DFT results

| crystal | space group | case | method | remark | result |
|---|---|---|---|---|---|
| VHf2NbO8 | I-4 | - | DFT (r2SCAN) | - | enthalpy of formation -3.3 eV/atom |
| Al₂Zn₂MgSi₃N₈ | Pm, No. 6 | - | DFT (PBEsol) | - | enthalpy of formation -1.0 eV/atom |
| ordered Hf₀.₂Ti₀.₈N | Immm, No. 71 | (001)-oriented surface, t_film = 7.6 Å | r²SCAN+rVV10 | doubtful: it includes the strain energy of another functional's geometry | E_surf 3.3 J/m² |
| GeSe2 | P-3m1 | Al substituting for Ge, 1 in 9 | DFT (LDA) | doubtful: it includes the strain energy of another functional's geometry | substitution energy -1.3 eV |
| In2Ga2As3Sb | R3m | (11-20) surface, 10.6 Å film | DFT (r2SCAN) | doubtful: it includes the strain energy of another functional's geometry | E_surf 0.6 J/m² |
| Ni₄ZrAs₂ | P4₂/mnm, No. 136 | (001)-oriented surface, t_film = 7.4 Å | DFT (PBEsol) | - | density of states N(E) averaged over approximately EF ± 0.2 eV 0.819 states/eV per atom |
| ZrCuSiAs | P4/nmm | (100) surface, 3.6 Å film | DFT (PBEsol) | - | E_vac − EF 4.8 eV |
| ordered Sn₀.₇₅Si₀.₂₅O₂ | Immm, No. 71 | - | MACE-MPA-0+D3(BJ) (machine-learned potential) | - | enthalpy of formation -2.1 eV/atom |